DFT results

1. Si₃₆N₂₂C₂₈H₅₄ model of a-SiCN:H at 39 at% H, reaction Si-CH3 + H2S → Si-SH + CH4 of one molecule with one Si-CH3 bond, final state, single site selected for low E_TS, initially d(Si–C) = 1.87 Å, attacked Si bonded to 1 N + 3 C, leaving C to 3 H + 1 Si at θ = 111°, 111°, 112° from this bond: r2SCAN+rVV10 (remark: the glass is a bond-switching model) distance of the molecule's sulfur atom from the attacked silicon atom 2.18 Å
2. organosilicate glass (SiCOH) with two methyl groups to three Si (modelled as Si27C18O45H54), reaction Si-CH3 + H2S → Si-SH + CH4 of one molecule with one Si-CH3 bond, at one 1.83 Å bond picked as typical, with the attacked Si bonded to 3 O and 1 C, and the leaving C to 3 H and 1 Si at angles of 109°, 110° and 113° to the bond, in the product: r2SCAN+rVV10 (remark: the glass is a bond-switching model) distance of the molecule's sulfur atom from the attacked silicon atom 2.10 Å